DFT results

Within MACE-MPA-0 (machine-learned potential), tetragonal NiPdCo (space group #107) is found to have a lowest optical phonon frequency at Γ (imaginary shown as negative) of 127.8 cm^-1.

Within PBEsol, rhombohedral Cd2AsCl (space group #160) is found to have a lowest optical phonon frequency at Γ (imaginary shown as negative) of 28.11 cm^-1.